Computed values

| compound | system | theory | remark | reaction energy (final less initial state) [eV] |
|---|---|---|---|---|
| SiO2 on (110) silicon | Si dangling bond (backed by three Si, a centre of the Pb family) near the interface, 0.9 Å into the Si from interface 1, total charge 0, reaction: Si• + NH3 → Si-NH2 + H | r2SCAN+rVV10 | one path at one site in one model; the released atom ends up bonded, not free; an end point may not be fully relaxed; the path dips below its start; not checked against measurements | 0.23 |
| O vacancy near the amorphous SiO2/amorphous InGaZnO4 interface (model 2) | 5.4 Å into the amorphous SiO2 from interface 1, total charge 0, reaction: Si-Si + a free H atom → Si• + H-Si, or a bridge of H | HISS | one path at one site in one model; the start was held apart, and is no minimum; not checked against measurements | -1.06 |
| threefold-coordinated Si atom (C_3≡Si•) near the interface of SiO2 on polar 4H-SiC faces | 0.8 Å into the 4H-SiC from interface 1, the Si face, (0001), of 4H-SiC against SiO2, total charge -1, reaction: Si-H + H in a bond of the channel → bare Si + H2 | HSE06 hybrid DFT | one path at one site in one model; the bonds that change differ from those named; an end point may not be fully relaxed; the path dips below its end; the reactants have a lower arrangement; this method missed its lab check | -0.76 |
| an O vacancy near the interface of Si4O5N2 on Si(001) | 4.7 Å into the amorphous Si4O5N2 from interface 1, total charge +1, reaction: among the atoms of Si-H-Si, a step that breaks Si-H and forms N-H | HSE06 hybrid DFT | one path at one site in one model; the products have a lower arrangement; not checked against measurements | 1.86 |
| a Ga dangling bond (backed by three N) near the interface of Si3N4 on the polar faces of Al0.25Ga0.75N | 0.6 Å into the Al0.25Ga0.75N from interface 1, the metal face, (0001), of Al0.25Ga0.75N against Si3N4, total charge 0, reaction: Ga-H + HF → Ga-F + H2 | HSE06 hybrid DFT | one path at one site in one model; the bonds that change differ from those named; the start was held apart, and is no minimum; not checked against measurements | -2.45 |
| threefold-coordinated Si atom with one dangling bond and three Si neighbours, near the interface between HfO2 and Si(001) | 0.6 Å into the Si from interface 1, the upper (001) face of Si against HfO2, total charge 0, reaction: among the atoms of Si• + HF, a step that breaks Si-Si, Hf-F and O-H and forms Si-F, Si-H and O-Hf | RPBE | one path at one site in one model; an end point may not be fully relaxed; the path dips below its end; not checked against measurements | -0.02 |
| dangling bond of C3≡Si• type near the Al2O3/4H-SiC(0001) interface | 0.9 Å into the 4H-SiC from interface 1, the Si face, (0001), of 4H-SiC against Al2O3, total charge +1, reaction: Si-H + H on an anion → bare Si + H2 | HISS | one path at one site in one model; the end was held apart, and is no minimum; the H2 is bound to the site; the same calculation in HSE06 missed its lab check | 1.30 |
| an N dangling bond (backed by three Ga) near the interface of SiO2 on the polar faces of GaN | 1.0 Å into the GaN from interface 2, the N face, (000-1), of GaN against SiO2, total charge 0, reaction: among the atoms of N-H + H′2, a step that breaks H-H and forms N-H and Si-H | HSE06 hybrid DFT | one path at one site in one model; not checked against measurements | 0.01 |
| O vacancy in the near-interface region of crystalline monoclinic HfO2(001) on amorphous SiO2 | 2.2 Å into the amorphous SiO2 from interface 1, total charge 0, reaction: among the atoms of Si-Si + a free H atom, a step that breaks Si-Si and Si-O and forms Si-H | RPBE | one path at one site in one model; the start is hardly a minimum; not checked against measurements | -1.10 |
| near-interface regular In–O bond, a-HfO2 on a-InGaZn4O7 | 0.7 Å into the amorphous InGaZn4O7 from interface 2, total charge 0, reaction: among the atoms of In-O + H2O, a step that breaks Zn-O, O-Hf, Hf-O, Hf-O and O-H and forms In-O, Zn-O, Hf-O and O-H | HSE06 hybrid DFT | one path at one site in one model; not checked against measurements | 0.12 |
| near-interface N dangling bond back-bonded to three Ga atoms in Al2O3/GaN(0001) | 1.1 Å into the GaN from interface 2, the N face, (000-1), of GaN against Al2O3, total charge 0, reaction: among the atoms of N• + H2, a step that breaks N-H and forms N-H | RPBE | one path at one site in one model; not checked against measurements | 0.00 |
| a regular Ga-O bond near the interface of amorphous HfO2 on amorphous InGa3Zn2O8 | 1.6 Å into the amorphous InGa3Zn2O8 from interface 2, total charge 0, reaction: among the atoms of Ga-O + H2, a step that breaks Ga-O, In-O, In-O, Hf-O, Hf-H and H-H and forms In-H, O-Hf and O-H | HSE06 hybrid DFT | one path at one site in one model; the reactants have a lower arrangement; the products have a lower arrangement; not checked against measurements | 0.83 |
| near-interface oxygen vacancy in a-HfO2/a-Al2O3 | 0.1 Å into the amorphous Al2O3 from interface 1, total charge 0, reaction: the O vacancy + H2 → 2 H on its cations | r2SCAN+rVV10 | one path at one site in one model; not checked against measurements | -1.17 |
| threefold-coordinated Ge atom with one dangling bond and three Ge neighbours, near the interface between GeO2 and Ge(001) | 1.5 Å into the Ge from interface 2, total charge 0, reaction: Ge-H → bare Ge + H in a nearby bond | r2SCAN meta-GGA | one path at one site in one model; may include a change elsewhere in the stack; the products have a lower arrangement; not checked against measurements | 1.15 |
| near-interface N dangling bond back-bonded to three Ga atoms in Al2SiO5/GaN(0001) | 1.1 Å into the GaN from interface 2, the N face, (000-1), of GaN against Al2SiO5, total charge +1, reaction: among the atoms of N-H + H on an anion, a step that breaks N-H, Al-O, O-H, O-Al, Al-O and Al-O and forms N-H, Al-O, O-Al, Al-O, O-Al and O-H | HISS | one path at one site in one model; an end point may not be fully relaxed; the path dips below its start; not checked against measurements | -2.06 |
| a Ga dangling bond (backed by three N) near the interface of Si3N4 on the polar faces of GaN | 0.6 Å into the GaN from interface 1, the Ga face, (0001), of GaN against Si3N4, total charge 0, reaction: Ga-H → bare Ga + H on a nearby anion | RPBE | one path at one site in one model; not checked against measurements | 1.04 |